Q: What does rVV10 give for ZrHfSe2Te2 (space group P2/m) (+3% uniaxial strain along [100])?
A: The average volume per atom is 29.6 Å³/atom.

Task: estimate the r²SCAN+SOC result for trigonal Na2 Sb2 Th1 (space group P-3m1, no. 164) (+2.25% shear strain between [1-100] and [11-20]) (remark: doubtful).
Answer: CBM effective mass 0.67 m0

Task: estimate the PBEsol result for Li3Ga (space group Fm-3m).
Answer: electronic density of states near the Fermi level (within about 0.2 eV) 0.393 states/eV per atom and average Fermi velocity 8.130 10⁵ m/s

Q: What does r²SCAN give for orthorhombic Ge6 Nb1 V2 (space group C222, no. 21)?
A: The distance from V to its farthest first-shell neighbor is 2.821 Å.